Hf3Pd2Sn3 (space group P-62m) | PET-MAD-S 1.6 (machine-learned potential) | shear modulus (Hill average) 52.23 GPa | Young's modulus (Hill average) 135.6 GPa | elastic constant C11 182.4 GPa | elastic constant C12 68.02 GPa | elastic constant C13 85.78 GPa | elastic constant C33 165.0 GPa
Nb3Co3Ge2Si (space group P-62m) | PET-OMat-S (machine-learned potential) | shear modulus (Hill average) 86.21 GPa | Young's modulus (Hill average) 224.4 GPa | Poisson's ratio (Hill average) 0.301 | longitudinal speed of sound in a polycrystal 6.071 km/s | transverse speed of sound in a polycrystal 3.237 km/s | elastic Debye temperature 445.6 K